DFT results

Task: estimate the PBEsol result for a Ge substitutional on C (GeC) in 4H-SiC (P6_3mc, hexagonal) (4H phase, h site of the C sublattice, +2 charge state, spin moment 2 μB) (remark: its small supercell probably lowers the symmetry; rough, as its electronic state depends on the k-points; the force constants are rough; sensitive to a small gap between the defect's levels).
Answer: bond-stretching force constant k between Ge and its nearest Si neighbor 11.7 eV/Å², radial Ge–Si force constant kr (2nd closest neighbouring Si atom) 10.5 eV/Å², Ge–Si stretching force constant for the 3rd nearest Si atom 11.5 eV/Å² and Ge–Si stretching force constant for the 4th nearest Si atom 8.6 eV/Å²

Q: What does scalar-relativistic r2SCAN give for an isolated pair of neutral Ne and P atoms (lowest electronic state found)?
A: The ε_HOMO(R = 1.4 Å) is -4.04 eV, the ε_HOMO(R = 1.5 Å) is -4.17 eV, the ε_HOMO(R = 1.6 Å) is -4.28 eV, the ε_HOMO(R = 1.8 Å) is -4.29 eV, the ε_HOMO(R = 2 Å) is -5.09 eV and the ε_HOMO(R = 2.2 Å) is -5.68 eV.

Q: What does transition-state theory on CCSD(T)//PBE0-D3(BJ) give for the gas-phase reaction GeMe3(NiPr2) → GeMe3(NHiPr) + propene (remark: not checked against measurements)?
A: The decadic logarithm of k∞ in s⁻¹ at a temperature of 200 °C is -16.2, the decadic logarithm of k∞ in s⁻¹ at a temperature of 300 °C is -11.1 and the decadic logarithm of k∞ in s⁻¹ at a temperature of 400 °C is -7.4.

Task: estimate the rev-vdW-DF2 result for the band of the Si-Cl stretch of Cl bonded to Si (mixed with the motion of the slab's own bonds; one mode per cell) at the reacting site after the step HfCl4 → HfCl3* + Cl* on clean Si(100)-p(2×2) with buckled dimers (cell covering 1.2 square nanometres) (remark: the product may have lower forms).
Answer: bond length averaged over the stretching bonds 2.095 Å

Q: What does a collision-limit estimate on r2SCAN-D4//PBE0-D3(BJ) give for the gas-phase reaction AlEt3(SMe2) → AlEt3 + Me2S (remark: not checked against measurements)?
A: The log10 k∞ (s⁻¹), upper bound, 200 °C is 10.1, the log10 k∞ (s⁻¹), upper bound, 300 °C is 11.5 and the log10 k∞ (s⁻¹), upper bound, 400 °C is 12.5.

Task: estimate the rev-vdW-DF2 result for Br in place of one Ti atom 4.2 Å below the Si-terminated C49-TiSi2(021) surface (axes a < c < b, Br relaxes off the site) (remark: this method missed its lab check on pure metals; the real surface would probably be partly covered by its own adatoms; reference state: metastable, as a structure with a displaced host atom lies over 1 eV lower).
Answer: energy change on moving the impurity to this site from an equivalent site 4.5 Å below the surface 0.14 eV

Task: estimate the HISS result for interstitial hydrogen close to the interface between Al2O3 and GaN(0001) (in GaN, 1.3 Å from the Ga-face GaN(0001)/Al2O3 interface (no. 1), bonded to 1 N for q = +1 and 1 Ga for q = -1) (remark: one site in one model; its depth differs with its charge; the same calculation in HSE06 missed its lab check).
Answer: defect transition level (+1/-1) above EV of GaN 3.05 eV

Q: What does r2SCAN give for a Zn atom (bonded to 4 O; 2.94 Å from the defect) at interstitial H (charge -1; as H on metal; nearest metals Ga at 1.6 Å, In at 2.7 Å, Ga at 2.7 Å, Ga at 2.9 Å and Zn at 2.9 Å) in amorphous InGaZnO4 of low density (5.24 g/cm³) (remark: not checked against measurements; a learned potential made the glass; usually not the lowest form at this charge; without the cell's charged background, about 0.2 eV higher per unit of positive charge; with the core hole its sign may differ)?
A: The initial-state Zn 1s core-level binding energy shift relative to the Zn average in the defect-free film is 0.16 eV and the initial-state Zn 1s core-level shift (CLS) from the same atom's binding energy in the pristine structure is -0.04 eV.